Calculated properties

We ran HISS on the (10-10) surface of TiNb2C (space group P63/mmc) (10.6 Å film) and found that its density of states N(E) averaged over approximately E_F ± 0.2 eV is 0.486 states/eV per atom.